Within RPBE//PBE0-D3(BJ), the gas-phase reaction Zn(C2H5)Cl → Zn(C2H5) + Cl (remark: not checked against measurements) is found to have a reaction enthalpy at 298 K of 415.5 kJ mol⁻¹. H interstitial near the amorphous ZrO2/amorphous SiO2 interface (4.6 Å into the amorphous ZrO2 from interface 1, bonded to 1 O at charge +1, bonded to 3 Zr at charge -1) was studied in DFT-HSE06 (remark: one site in one model; the H stays a proton, with its electrons on the stack's own atoms), where its total spin moment in charge state 0 equals 1 μ_B, its nearest-neighbour distance of the H atom (H–O), q = 0 equals 0.962 Å, its IAO charge of the H atom, charge state 0 equals 0.40 e and its largest Hirshfeld atomic magnetic moment, on Zr, in charge state 0 equals 0.38 μ_B. A B self-interstitial (B_i) in cubic BN (space group No. 216) (in its lowest form at each charge) was studied in DFT-r2SCAN (remark: not checked against measurements), where its relaxation volume in charge state +3 with the Fermi level at the valence band maximum equals 8.3 Å3, its relaxation volume for q = +3, EF at the CBM equals 9.9 Å3, its slope of defect formation energy vs. (001) biaxial tensile strain, charge state +3, Fermi level at VBM equals -319 meV/% and its strain sensitivity of the charged-state formation energy at the VBM, q = +3, uniaxial tensile stress along [110], signed per unit tensile strain equals -160 meV/%. CNH2(ads) → CNH(ads) + H(ads) on Ti5Si3(0001) with mixed Si/Ti termination was studied in RPBE//rev-vdW-DF2 (remark: not checked against measurements; its magnetic state may differ from rev-vdW-DF2's; the program warned about an electronic state), where its reaction energy with each species adsorbed separately equals -1.21 eV. Within r2SCAN+rVV10, a t-ZrO2 (112) slab in vacuum (P42/nmc, 8 cation layers) (indexed on a 3.6 × 3.6 × 5.2 Å cell, with 1 H2O taken up on each face per 37 Å² cell) (remark: not checked against measurements; it may have no barrier to the lower form; only metastable) is found to have an energy with respect to the bulk monoclinic (P21/c) phase and isolated H2O at 0 K of 322.9 meV per cation and an E_rel with respect to the lowest minimum located for this film of 9 meV per cation. Within DD-RSH-CAM, Ge on C's site in 3C-SiC (space group F-43m) is found to have a q_min (lowest stable charge state) of 0.00 e. Within a collision-limit estimate on CCSD(T)//PBE0-D3(BJ), the gas-phase reaction Hf(nPr)Cl3 → HfCl3 + nPr (remark: not checked against measurements) is found to have an upper bound on log10(k∞/s⁻¹) at 200 °C of -14.5, an upper bound on log10(k∞/s⁻¹) at 300 °C of -8.6 and an upper bound on log10(k∞/s⁻¹) at 400 °C of -4.4. the reaction Ir(cod)* + O* → Ir(cyclo[CCH2CH2CHCHCH2CH2CH])* + OH* on Ir(211) (cod: 1,5-cyclooctadiene) was studied in optB88-vdW//rev-vdW-DF2 (remark: the same calculation in rev-vdW-DF2 missed its lab check), where its ΔE‡ from the separately adsorbed reactants equals 1.21 eV. Within transition-state theory on rev-vdW-DF2//r2SCAN+rVV10, the reaction O-H* + HfCpCl3 → O-HfCl3* + CpH (HfCpCl3 = trichloro(cyclopentadienyl)hafnium) on Cu2O(100) with 5.6 bridging OH per 100 Å² (model for the native oxide on copper) (1.43 nm² cell, gas at 10 Pa) (remark: this method missed its lab check on sticking probabilities; includes a rearrangement of the surface; with estimated vibrations) is found to have a common logarithm of the net per-site reaction rate in s⁻¹ at 150 °C, competition from other reactions ignored of 0.0, a common logarithm of the net per-site reaction rate in s⁻¹ at 250 °C, competition from other reactions ignored of -0.3, a common logarithm of the net per-site reaction rate in s⁻¹ at 350 °C, competition from other reactions ignored of -0.5 and a common logarithm of the net per-site reaction rate in s⁻¹ at 450 °C, competition from other reactions ignored of -0.6. B1-phase AlN with Ca occupying 8.33% and Hf occupying 8.33% of cation sites (stress-free, one quasi-random Al40Ca4Hf4N48 cell) was studied in r2SCAN+rVV10, where its volume per cation equals 18.18 Å3. Vanadium incorporated on the Zn sublattice in rhombohedral zinc indium gallium oxide ZnInGaO4 (space group No. 160) (ordered model, charge +3, no free-carrier scattering, 1e20 defects/cm³, 300 K, relaxation-time approximation) was studied in HSE06 (partly with r2SCAN force constants) + T-matrix and Boltzmann transport (remark: the same calculation in r2SCAN missed its lab check on dopants that give free carriers; the defect's scattering is probably a little low; the real, disordered material conducts heat much less well), where its phonon frequency at 50% cumulative lattice thermal conductivity equals 1.3 THz and its mean free path below which phonons carry 50% of the heat equals 230 nm. Ru_Si in IrSi(011) (Si termination, depth 1.5 Å) (axes b < a < c) was studied in BEEF-vdW on rescaled rev-vdW-DF2 geometries (remark: the same calculation in rev-vdW-DF2 missed its lab check on pure metals; a whole plane shifted sideways, so it may depend on the slab's size), where its energy to replace one silicon atom with ruthenium using the elemental solids as reservoirs equals 2.75 eV.